DFT results

With r²SCAN with semicore states, we obtain for a Ga atom (bonded to 4 O at 1.81 to 1.89 Å) (the lower in coupling of 2 such) in gallium zinc oxide (amorphous, 1 Ga per 2 Zn) (pristine structure from quench run 1) (remark: such values missed their lab check; a learned potential made the glass; the sign means little, as η is near 1) a ⁷¹Ga quadrupolar coupling constant C_Q of -11.0 MHz. With HSE06 on r²SCAN geometries, we obtain for a Ga atom (bonded to 4 O at 1.83 to 1.86 Å) in amorphous InGaZnO4 with a low mass density of 5.24 g cm⁻³ (pristine structure from quench run 3) (remark: such values missed their lab check; a learned potential made the glass) a ⁷¹Ga quadrupolar coupling constant C_Q of 10.5 MHz. With LAK on r²SCAN geometries, we obtain for a Ga atom (bonded to 4 O; 2.73 Å from the defect) (the higher in coupling of 2 such) at an O vacancy holding two H (charge +2; as one H on metal and a hydroxyl; the missing O was bonded to 1 Ga and 3 Zn; nearest metals Ga at 1.7 Å, Zn at 2.0 Å, Zn at 2.1 Å, Zn at 2.4 Å and Ga at 3.3 Å) in amorphous In-Ga-Zn oxide (In:Ga:Zn = 1:3:6) (remark: such values missed their lab check; a learned potential made the glass; includes a lasting rearrangement of the glass) a ⁷¹Ga quadrupolar coupling constant C_Q of 13.1 MHz. Calculations on a Ga atom (bonded to 5 O; to 4 O without the defect; 3.27 Å from the defect) at an O vacancy (charge +2; the missing O was bonded to 3 Ga; nearest metals Ga at 1.8 Å, Ga at 2.1 Å, Ga at 2.3 Å, In at 2.8 Å and Ga at 3.3 Å) in amorphous In-Ga-Zn-O (In:Ga:Zn = 1:4:1) with DFT (r2SCAN) (remark: such values missed their lab check; a learned potential made the glass; includes a lasting rearrangement of the glass) yield a ⁷¹Ga quadrupolar coupling constant C_Q of -13.2 MHz and a quadrupole asymmetry parameter η of 0.58. Calculations on a Ga atom (bonded to 5 O at 1.82 to 2.19 Å) in Ga2O3 with an amorphous structure (pristine structure from quench run 3) with LAK on r²SCAN geometries (remark: such values missed their lab check; a learned potential made the glass; the sign means little, as η is near 1) yield a ⁷¹Ga quadrupolar coupling constant C_Q of 21.8 MHz. With LAK on r²SCAN geometries, we obtain for a Ga atom (neighbours O at 1.91, 1.91, 1.92 and 1.93 Å; H at 1.68 Å; nearest metal Ga at 3.21 Å; 1.68 Å from the defect) at interstitial H (charge -1; as H on metal; nearest metals Ga at 1.7 Å, In at 1.7 Å, Ga at 2.6 Å, In at 2.9 Å and In at 3.4 Å) in indium gallium oxide (amorphous, 3 In per 1 Ga) (remark: such values missed their lab check; a learned potential made the glass; usually not the lowest form at this charge; includes a lasting rearrangement of the glass) a ⁷¹Ga quadrupolar coupling constant C_Q of 15.8 MHz and a quadrupole asymmetry parameter η of 0.18. With HSE06 on r²SCAN geometries, we obtain for a Ga atom (bonded to 4 O; 2.81 Å from the defect) at an O vacancy holding one H (charge -1; as H on metal; the missing O was bonded to 2 In and 1 Zn; nearest metals In at 2.0 Å, Zn at 2.3 Å, In at 2.5 Å, Ga at 2.8 Å and Ga at 3.4 Å) in amorphous In-Ga-Zn-O (In:Ga:Zn = 3:2:1) (remark: such values missed their lab check; a learned potential made the glass; it may ionize in a larger cell; metals trap two of the electrons, and in HSE06 such forms are almost never as stable as charge +1) a ⁷¹Ga quadrupolar coupling constant C_Q of -18.1 MHz. With LAK on r²SCAN geometries, we obtain for a Ga atom (bonded to 4 O at 1.80 to 1.88 Å) in amorphous In-Ga-Zn-O (In:Ga:Zn = 2:1:2) (pristine structure from quench run 4) (remark: such values missed their lab check; a learned potential made the glass) a ⁷¹Ga quadrupolar coupling constant C_Q of -14.9 MHz. With DFT (r2SCAN), we obtain for a Ga atom (bonded to 5 O; 3.57 Å from the defect) at an O vacancy holding one H (charge -1; as H on metal; the missing O was bonded to 3 Ga; nearest metals Ga at 1.5 Å, Ga at 1.7 Å, Ga at 1.9 Å, Ga at 3.3 Å and Ga at 3.5 Å) in amorphous Ga-Zn oxide (Ga:Zn = 5:1) (remark: such values missed their lab check; a learned potential made the glass; metals trap two of the electrons, and in HSE06 such forms are almost never as stable as charge +1) a ⁷¹Ga quadrupolar coupling constant C_Q of -22.2 MHz and a quadrupole asymmetry parameter η of 0.17. With DFT (r2SCAN), we obtain for a Ga atom (bonded to 4 O; 2.98 Å from the defect) at interstitial H (charge -1; as a hydroxyl; nearest metals Ga at 2.3 Å, Ga at 2.4 Å, In at 2.6 Å, Ga at 2.8 Å and Ga at 3.0 Å) in indium gallium oxide (amorphous, 1 In per 5 Ga) (remark: such values missed their lab check; a learned potential made the glass; metals trap two of the electrons, and in HSE06 such forms are almost never as stable as charge +1) a ⁷¹Ga quadrupolar coupling constant C_Q of 11.6 MHz and a quadrupole asymmetry parameter η of 0.16. With LAK on r²SCAN geometries, we obtain for a Ga atom (bonded to 4 O; 3.06 Å from the defect) (the lower in coupling of 2 such) at interstitial H (charge +1; as a hydroxyl; nearest metals Ga at 2.4 Å, Ga at 2.4 Å, Zn at 2.4 Å, Ga at 2.7 Å and Zn at 2.8 Å) in amorphous In-Ga-Zn-O (In:Ga:Zn = 1:2:1) (remark: such values missed their lab check; a learned potential made the glass) a ⁷¹Ga quadrupolar coupling constant C_Q of 11.7 MHz. Calculations on a Ga atom (bonded to 4 O; 3.83 Å from the defect) at an O vacancy holding one H (charge +1; as H on metal; the missing O was bonded to 2 In and 2 Ga; nearest metals Ga at 1.8 Å, Ga at 2.1 Å, In at 2.5 Å, In at 2.5 Å and Zn at 3.2 Å) in amorphous In-Ga-Zn oxide (In:Ga:Zn = 4:2:3) with DFT (r2SCAN) (remark: such values missed their lab check; a learned potential made the glass; the sign means little, as η is near 1) yield a ⁷¹Ga quadrupolar coupling constant C_Q of -8.2 MHz and a quadrupole asymmetry parameter η of 0.95. Calculations on a Ga atom (bonded to 5 O at 1.81 to 2.06 Å) in amorphous In-Ga-Zn-O (In:Ga:Zn = 3:1:2) (pristine structure from quench run 7) with r²SCAN with semicore states (remark: such values missed their lab check; a learned potential made the glass) yield a ⁷¹Ga quadrupolar coupling constant C_Q of -14.1 MHz. With LAK on r²SCAN geometries, we obtain for a Ga atom (bonded to 5 O; to 4 O without the defect; 2.54 Å from the defect) at interstitial H (charge -1; as a hydroxyl; nearest metals Ga at 2.5 Å, In at 2.6 Å, Ga at 2.8 Å, In at 3.2 Å and In at 3.3 Å) in indium gallium oxide (amorphous, 1 In per 1 Ga) (remark: such values missed their lab check; a learned potential made the glass; metals trap two of the electrons, and in HSE06 such forms are almost never as stable as charge +1) a ⁷¹Ga quadrupolar coupling constant C_Q of -22.4 MHz. Calculations on a Ga atom (bonded to 4 O at 1.84 to 1.95 Å) in amorphous In-Ga-Zn-O (In:Ga:Zn = 2:2:1) (pristine structure from quench run 7) with r²SCAN with semicore states (remark: such values missed their lab check; a learned potential made the glass) yield a ⁷¹Ga quadrupolar coupling constant C_Q of 19.9 MHz. Calculations on a Ga atom (bonded to 4 O; 2.38 Å from the defect) at interstitial H (charge -1; as a hydroxyl; nearest metals Ga at 2.4 Å, In at 2.4 Å, In at 2.7 Å, Ga at 2.9 Å and In at 2.9 Å) in amorphous In-Ga-Zn-O (In:Ga:Zn = 5:1:3) with HSE06 on r²SCAN geometries (remark: such values missed their lab check; a learned potential made the glass; the structure isn't a minimum in HSE06; metals trap two of the electrons, and in HSE06 such forms are almost never as stable as charge +1; includes a lasting rearrangement of the glass) yield a ⁷¹Ga quadrupolar coupling constant C_Q of 17.4 MHz. With DFT (r2SCAN), we obtain for a Ga atom (bonded to 4 O at 1.82 to 1.95 Å) in amorphous In-Ga-Zn-O (In:Ga:Zn = 1:1:2) (pristine structure from quench run 1) (remark: such values missed their lab check; a learned potential made the glass) a ⁷¹Ga quadrupolar coupling constant C_Q of -21.1 MHz and a quadrupole asymmetry parameter η of 0.71. With HSE06 on r²SCAN geometries, we obtain for a Ga atom (bonded to 4 O; 2.80 Å from the defect) at interstitial H (charge -1; as H on metal; nearest metals In at 1.8 Å, In at 1.9 Å, Ga at 2.8 Å, In at 3.4 Å and Ga at 3.5 Å) in amorphous In-Ga-Zn-O (In:Ga:Zn = 2:1:1) (remark: such values missed their lab check; a learned potential made the glass; usually not the lowest form at this charge) a ⁷¹Ga quadrupolar coupling constant C_Q of 18.9 MHz. Calculations on a Ga atom (bonded to 4 O at 1.82 to 1.86 Å) in amorphous In-Ga-Zn-O (In:Ga:Zn = 1:3:2) (pristine structure from quench run 5) with HSE06 on r²SCAN geometries (remark: such values missed their lab check; a learned potential made the glass) yield a ⁷¹Ga quadrupolar coupling constant C_Q of 16.9 MHz. Calculations on a Ga atom (bonded to 4 O; 2.96 Å from the defect) at interstitial H (charge -1; as H on metal; nearest metals Ga at 1.6 Å, Ga at 2.2 Å, Ga at 3.0 Å, Zn at 3.1 Å and Zn at 3.3 Å) in gallium zinc oxide (amorphous, 1 Ga per 1 Zn) with HSE06 on r²SCAN geometries (remark: such values missed their lab check; a learned potential made the glass; usually not the lowest form at this charge) yield a ⁷¹Ga quadrupolar coupling constant C_Q of 24.6 MHz. With HSE06 on r²SCAN geometries, we obtain for a Ga atom (bonded to 4 O and 1 H; to 5 O without the defect; 1.82 Å from the defect) at an O vacancy holding one H (charge +1; as H on metal; the missing O was bonded to 4 Ga; nearest metals Ga at 1.8 Å, Ga at 2.0 Å, Ga at 2.2 Å, Ga at 2.2 Å and Ga at 3.3 Å) in indium gallium oxide (amorphous, 1 In per 2 Ga) (remark: such values missed their lab check; a learned potential made the glass) a ⁷¹Ga quadrupolar coupling constant C_Q of -15.5 MHz. Calculations on a Ga atom (bonded to 4 O; 3.75 Å from the defect) at interstitial H (charge +1; as a hydroxyl; nearest metals Zn at 2.4 Å, Zn at 2.4 Å, In at 2.6 Å, Zn at 2.8 Å and Zn at 2.9 Å) in amorphous In-Ga-Zn-O (In:Ga:Zn = 3:1:1) with LAK on r²SCAN geometries (remark: such values missed their lab check; a learned potential made the glass) yield a ⁷¹Ga quadrupolar coupling constant C_Q of -24.1 MHz. Calculations on a Ga atom (bonded to 4 O; 3.73 Å from the defect) at interstitial H (charge -1; as H on metal; nearest metals Zn at 1.6 Å, In at 2.0 Å, Zn at 3.0 Å, Ga at 3.1 Å and Zn at 3.2 Å) in amorphous In-Ga-Zn-O (In:Ga:Zn = 5:1:6) with HSE06 on r²SCAN geometries (remark: such values missed their lab check; a learned potential made the glass; usually not the lowest form at this charge) yield a ⁷¹Ga quadrupolar coupling constant C_Q of 23.4 MHz.